With DFT-PBEsol, we obtain for SnCuGe (#216) a bulk modulus B0 of 83 GPa.
With DFT-PBEsol, we obtain for CaMgCd2O4 (#65) a bulk modulus B0 of 138 GPa.
Calculations on Ti4TaW3Al2 (#99) with MACE-MPA-0 (machine-learned potential) yield a bulk modulus B0 of 153 GPa.
Calculations on BaMgCu (#129) with DFT-PBEsol yield a bulk modulus B0 of 19 GPa.
Calculations on Y3Cu2Al (#123) with DFT-PBEsol yield a bulk modulus B0 of 74 GPa.
With DFT-PBEsol, we obtain for WTi3Si2Ge2 (Pmmm) a bulk modulus B0 of 154 GPa.
Calculations on CoNiP (#129) with N12 yield a bulk modulus B0 of 246 GPa.
Calculations on KClF6 (#148) with DFT-PBEsol yield a bulk modulus B0 of 13 GPa.
Calculations on Pd9CdIn2 (#164) with PET-MAD-S 1.6 (machine-learned potential) yield a bulk modulus B0 of 138 GPa.
With DFT-PBEsol, we obtain for SrYAuSTe2 (Cmcm) a bulk modulus B0 of 52 GPa.
Calculations on YLaCu (#63) with MACE-MPA-0 (machine-learned potential) (remark: doubtful: it relaxed to a cell whose proportions differ from the given one's by over 8%) yield a bulk modulus B0 of 45 GPa.
With DFT-r2SCAN, we obtain for copper selenophosphate (#215) a bulk modulus B0 of 71 GPa.
With PET-OMat-S (machine-learned potential), we obtain for Mg3Mn2HgS6 (P3m1) (remark: not the ground state) a bulk modulus B0 of 56 GPa.
Calculations on TaTiCN (#25) with PET-OMat-S (machine-learned potential) yield a bulk modulus B0 of 244 GPa.
Calculations on Ca4N2ClI (#166) with PET-OMat-S (machine-learned potential) yield a bulk modulus B0 of 53 GPa.
Calculations on Ca5SeS3Te (Cm) with DFT-PBEsol yield a bulk modulus B0 of 53 GPa.